Calculated properties

At the r²SCAN level, Cd2HgZnSe4 (No. 156) shows a volume of 28 Å³ per atom. According to PET-OMAD-S+D3(BJ) (machine-learned potential), ordered InTe0.5Se0.5 (No. 160) has a formation energy of -0.3 eV per atom. At the PBE+D3(BJ) level, tetragonal SiS2 shows a lowest optical phonon at the zone centre (negative if imaginary) of 126.8 cm⁻¹ and a mean electronic relative permittivity of 5.494. According to GGA-PBEsol, ZrSiO4 (No. 11) has a mean distance from the Si site to its 5 nearest neighbours of 1.738 Å. According to GGA-PBE, SnGe4C (No. 156) has an elastic constant C33 of 135.0 GPa, an elastic constant C44 of 32.72 GPa, a Poisson's ratio (Hill average) of 0.260, a Vickers hardness (empirical estimate) of 4.893 GPa, a longitudinal speed of sound in a polycrystal of 4.397 km/s and a transverse speed of sound in a polycrystal of 2.505 km/s. At the GGA-PBEsol level, ordered Sc0.5In0.5N (No. 166) (+2% (10-10) biaxial strain, out-of-plane dimension fixed) shows a calculated smallest direct gap of 1.873 eV. At the GGA-PBEsol level, Zr2NbRu3Si3 (No. 38) (-1% uniaxial strain parallel to [010]) shows a volume of 15 Å³ per atom. At the LDA level, YScGa2N4 (P2/m) shows a volume of 11 Å³ per atom.